DFT results

| Crystal | Case | Functional | Remark | Result |
|---|---|---|---|---|
| silicon adatom on the mixed silicon–tungsten-terminated (103) face of WSi2 in the C11b structure | ideal cut | RPBE + transition-state theory with r2SCAN vibrations | the same calculation in r2SCAN missed its lab check on pure metals' adatoms; this ideal face wouldn't be stable in equilibrium | log10 of the defect's own diffusion coefficient in cm²/s at 300 °C (across [010]) -8.9 |
| V_Si on Si-terminated C40-NbSi2(10-11) | top atoms shifted to the lowest form found in the cut's own cell | RPBE + transition-state theory with r2SCAN vibrations | the same calculation in r2SCAN missed its lab check on pure metals' adatoms; its lowest form is 2 × Si vacancy plus Si adatom; a lower path may exist; this form of the face wouldn't be stable in equilibrium | log10 of the defect's own diffusion coefficient in cm²/s at 300 °C (along [010]) -10.4; log10 of the surface mass-transport diffusivity δD in cm³/s at 100 °C (along [010], stoichiometric crystal) -28.5; log10 of the surface mass-transport diffusivity δD in cm³/s at 300 °C (along [010], stoichiometric crystal) -22.0; log10 of the surface mass-transport diffusivity δD in cm³/s at 400 °C (along [010], stoichiometric crystal) -20.2 |